{"compound": "fluorine-terminated bixbyite-type In2O3(111) with a F surface density of 3.4 nm⁻²", "system": "ligand transfer F* + SiCl3(CH3) → Cl* + SiFCl2(CH3), which hands Cl to a top In atom (originally bonded to 3 O and 3 F), 1.78 nm² cell", "method": "r²SCAN+rVV10", "Cl-In distance at the transition state (a bond that the reaction forms) [Å]": 3.83, "Si-F distance at the transition state (a bond that the reaction forms) [Å]": 1.90, "Si-Cl distance at the transition state (a bond that the reaction breaks) [Å]": 2.22, "F-In distance at the transition state (a bond that the reaction breaks) [Å]": 2.35, "lower bound on the transition state's imaginary frequency [cm-1]": 61}